Simulation summary

bare Ir(111), Cl atom (bonded to 3 Ir of the surface; one of 2 alike) of the adsorbed product of the step WCl4* → WCl3* + Cl* (earlier: WCl5 dissociates at its bond to Cl), coverage 0.98 per nm² / r2SCAN+rVV10 (remark: the product may have lower forms) / shortest Cl–Ir bond length to the surface: 2.44 Å / longest Cl–Ir bond length to the surface: 2.57 Å / height z (z = 0 at the top heavy atom of the adsorbate-free surface): 1.9 Å